Simulation summary

Formula & Space group & Case & Theory & Remark & Result \\
\hline
zinc-blende gallium phosphide & - & (N_P + H_i) complex, charge 0, spin 1/2, about C3v symmetry, nucleus: Ga with 4 P at 2.35 to 2.36 Å, 3.7 Å from the atom with the most spin, mean of 3 alike & DD-PBE0 on HSE06 geometries & - & net spin on the atom (in its Voronoi cell) 0.024 electrons \\
4H-silicon carbide & - & Se_C, 4H polytype, charge +1, spin 1/2, on the hexagonal site of C, about Cs symmetry, nucleus: Si with 3 C at 1.84 Å and 1 Se at 2.35 Å, with the most spin & r²SCAN on HSE06 geometries & - & net spin on the atom (in its Voronoi cell) 0.256 electrons \\
diamond (carbon) & - & In_C, charge +1, spin 1, about C3v symmetry, nucleus: C with 4 C at 1.51 to 1.55 Å, 2.27 Å from the atom with the most spin, mean of 3 alike & r²SCAN on HSE06 geometries & - & net spin on the atom (in its Voronoi cell) 0.033 electrons \\
hafnium oxide (HfO2) & #29 & (Ta_Hf + H_i) complex, charge -1, spin 1/2, about C1 symmetry, nucleus: Hf with 7 O at 2.06 to 2.25 Å, 3.67 Å from the atom with the most spin & PBEsol on HSE06 geometries & the electron may be partly the host's own & net spin on the atom (in its Voronoi cell) 0.004 electrons \\
zinc-blende SiGe & - & Ag_Si, an ordered alloy, charge 0, spin 1/2, about Cs symmetry, nucleus: Ge with 3 Si at 2.36 to 2.38 Å and 1 Ag at 2.47 Å, 4.09 Å from the atom with the most spin & r²SCAN on HSE06 geometries & not the lowest state that a search found; not HSE06's ground state; may be spin-contaminated; sensitive to the k-mesh & net spin on the atom (in its Voronoi cell) 0.132 electrons \\
monoclinic gallium oxide & - & Pd_Ga, charge 0, spin 1/2, on the Ga site with 6 O at a mean 2.00 Å, about C1 symmetry, nucleus: Pd with 6 O at 2.00 to 2.23 Å, part of the defect and with the most spin & HSE & - & net spin on the atom (in its Voronoi cell) 0.632 electrons; net s spin on the atom (in its PAW sphere) 0.001 electrons; net p spin on the atom (in its PAW sphere) -0.003 electrons; net d spin on the atom (in its PAW sphere) 0.633 electrons \\
β-silicon nitride & - & Ir_i, charge -2, spin 1/2, about C3h symmetry, nucleus: Si with 4 N at 1.71 to 1.74 Å, 3.98 Å from the atom with the most spin, mean of 6 alike & HSE & this charge is never the stable one & net spin on the atom (in its Voronoi cell) 0.002 electrons; net p spin on the atom (in its PAW sphere) 0.001 electrons; net d spin on the atom (in its PAW sphere) 0.001 electrons \\
monoclinic zirconia & - & (Cl_O + La_Zr) complex, charge +1, spin 1/2, on the O site with 3 Zr at a mean 2.09 Å, about C1 symmetry, nucleus: Cl with 2 O at 2.35 to 2.68 Å, 3 Zr at 2.49 to 2.97 Å and 1 La at 2.84 Å, part of the defect, 2.35 Å from the atom with the most spin & PBEsol on HSE06 geometries & this charge is never the stable one & net spin on the atom (in its Voronoi cell) 0.178 electrons \\
MgO & Fm-3m & Al on Mg's site next to Sc on Mg's site, charge +1, spin 1/2, about C2v symmetry, nucleus: Sc with 6 O at 2.13 to 2.20 Å, part of the defect and with the most spin & PBEsol on HSE06 geometries & - & net spin on the atom (in its Voronoi cell) 0.403 electrons \\
HZO (HfZrO4) & #7 & (La_Hf + W_Hf) complex, polar orthorhombic phase, Hf and Zr in alternate (001) planes, charge -2, spin 3/2, about C1 symmetry, nucleus: Zr with 7 O at 2.08 to 2.22 Å, 3.43 Å from the atom with the most spin & PBEsol on HSE06 geometries & - & net spin on the atom (in its Voronoi cell) 0.016 electrons \\
sinoite (disilicon dinitride oxide) & - & (C_N + C_N) complex, charge 0, spin 1, about C1 symmetry, nucleus: Si with 1 O at 1.62 Å, 1 N at 1.72 Å and 2 C at 1.81 to 1.82 Å, 1.82 Å from the atom with the most spin & PBEsol on HSE06 geometries & - & net spin on the atom (in its Voronoi cell) 0.035 electrons \\
hexagonal lanthanum oxide & #164 & Sc_La, charge -1, spin 1/2, about Cs symmetry, nucleus: La with 7 O at 2.32 to 2.75 Å, 3.98 Å from the atom with the most spin, mean of 2 alike & r²SCAN on HSE06 geometries & the cell is far too small for this state & net spin on the atom (in its Voronoi cell) 0.007 electrons \\
wurtzite GaN & P63mc & Al on Ga's site next to Fe on Ga's site, charge 0, spin 5/2, about C1 symmetry, nucleus: Ga with 4 N at 1.94 to 1.95 Å, 3.2 Å from the atom with the most spin, mean of 2 alike & DD-PBE0 on HSE06 geometries & - & net spin on the atom (in its Voronoi cell) 0.010 electrons \\
theta-alumina & - & (Hf_Al + Si_Al) complex, charge +1, spin 1/2, on the Al site with 4 O at a mean 1.77 Å and the Al site with 6 O at a mean 1.93 Å, about Cs symmetry, nucleus: Si with 4 O at 1.63 to 1.66 Å, part of the defect, 3.23 Å from the atom with the most spin & PBEsol on HSE06 geometries & this charge is never the stable one & net spin on the atom (in its Voronoi cell) 0.004 electrons \\
2H-aluminum nitride & - & Zr_Al, charge 0, spin 1/2, about Cs symmetry, nucleus: Al with 4 N at 1.85 to 1.90 Å, 3.2 Å from the atom with the most spin, mean of 2 alike & HSE & - & net spin on the atom (in its Voronoi cell) 0.007 electrons; net s spin on the atom (in its PAW sphere) 0.002 electrons; net p spin on the atom (in its PAW sphere) 0.003 electrons \\
C-type yttrium oxide & - & (Ca_Y + F_O) complex, charge +1, spin 1/2, on the Y site with 6 O at a mean 2.28 Å, about C1 symmetry, nucleus: Y with 6 O at 2.22 to 2.31 Å, 2.31 Å from the atom with the most spin & HSE & - & net spin on the atom (in its Voronoi cell) -0.011 electrons; net s spin on the atom (in its PAW sphere) -0.002 electrons; net p spin on the atom (in its PAW sphere) -0.006 electrons; net d spin on the atom (in its PAW sphere) -0.013 electrons \\